Formula & Space group & Case & Functional & Result \\
\hline
TiCrAs & P-62m & (10-11) surface & r2SCAN & E_surf 1.59 J m⁻² \\
LuPdGa & P-62m & - & r2SCAN & crystal density 10.56 g/cc; energy relative to competing phases 57 meV atom⁻¹; cohesion energy 4.62 eV/atom; total DOS at the Fermi energy 0.44 per eV per atom \\
Hg2CdTe2S & Imm2 & - & HSE06 & calculated min. direct gap 0.42 eV; calculated band gap with SOC 0.26 eV \\
YSb3 & P63/mmc & non-spin-polarized & r2SCAN & mean atomic volume 27.2 Å³ per atom \\
α-NaAlO2 & R-3m & - & AFQMC on cohesion (against r2SCAN) & cohesive energy correction ΔE_coh from AFQMC 0.03 eV/atom \\
BiMg2InO6 & R3 & - & r2SCAN & E_f -1.99 eV/atom \\
BaRu2O6 & P-31m & double counting: following, kelvin: 600 & r2SCAN+DMFT at 600 K, paramagnetic & gap in the paramagnetic DMFT spectral function 0.0 eV; largest dynamically screened local magnetic moment along a single axis in the paramagnetic phase (DMFT) 0.85 Bohr magnetons; maximum instantaneous local moment along a single axis (DMFT) 1.85 Bohr magnetons \\
Zr4TaAl3 & I4/mcm & (1 1 1) surface & r2SCAN & E_surf 1.98 J m⁻² \\
La2PdGa & P21/m & non-spin-polarized & r2SCAN & E_f -0.72 eV/atom \\
Ag2CdSiS4 & Pc & - & an optimally tuned hybrid (PBE-based, with a spin-orbit correction) & calculated optimally tuned hybrid-functional separation between the lowest direct gap and the fundamental gap 0.06 eV \\
Ti2NiB2 & Cmmm & - & r2SCAN & E_f -0.81 eV/atom \\
Mn3GeO6 & R3 & - & r2SCAN & calculated band gap E_g 1.18 eV \\